Computed values

HISS gives a (100) film of Sc3SiSe (about 15 Å thick (on the ordered crystal's own axes)) (remark: doubtful: this k-mesh is coarse for a metal) a WF of 2.94 eV.

r²SCAN predicts that Mg substituting for Ru in RuAl6 in Cmcm (1 in 4) has a substitution energy of 4.44 eV.

HSE06 predicts that a Zr2Pd3NiAl2(11-20) slab in P3m1, #156 (thickness t = 6.3 Å) has a WF of 4.28 eV.

rVV10 gives ordered GaTe0.375S0.625 in P1, #1 a calculated largest energy gap near the Fermi level of 0.239 eV and a calculated ε(lowest unoccupied) − ε(highest occupied) of 0.239 eV.

PET-OMAD-S (machine-learned potential) predicts that K_{Sr} (12-fold site) in Sr6ZnIn in C2/m, #12 (1 in every 24 substituted) has a substitution energy of 0.29 eV.

PBEsol gives Y2IrGa3 in P6_3/mmc, #194 a C33 of 247.6 GPa, a C44 of 89.31 GPa, a VRH Poisson's ratio of 0.236, a longitudinal sound speed in the polycrystalline material of 4.919 km s⁻¹, a vt (polycrystal) of 2.891 km s⁻¹ and a θD from elastic constants of 362.9 K.

MACE-MPA-0 (machine-learned potential) gives Li2Mn2TiSe6 in P-31m a C44 of 18.13 GPa, a highest phonon frequency at q = 0 for the cell used in the calculation of 283.8 cm^-1, a VRH Poisson's ratio of 0.292, a longitudinal sound speed in the polycrystalline material of 3.784 km s⁻¹, a vt (polycrystal) of 2.051 km s⁻¹ and a θD from elastic constants of 250.9 K.

HSE06 predicts that Sn substituting for P (site 2 of 4) in Ga6AlP4As3 in Imm2 (1 in 8) (remark: doubtful) has a substitution energy of 2.22 eV.

HISS predicts that a CrTiSiN(11-20) slab in R3m, #160 (thickness t = 5.8 Å) has a calculated band gap of 0.00 eV.

SevenNet-l3i5+D3(BJ) (machine-learned potential) gives Y4N2Br5Cl in Cm a ΔHf of -2.10 eV/atom.

HSE12+SOC predicts that a Ti2NbCN2(1 1 0) slab in I4mm, #107 (thickness t = 6.4 Å) has a calculated band gap of 0.00 eV.

PBEsol predicts that Zr substituting for Ca in CaPd6Bi in P4/mmm (1 in 4) has a near-Fermi-level density of states (DOS, window half-width ≈ 0.4 eV) of 0.468 states/eV per atom.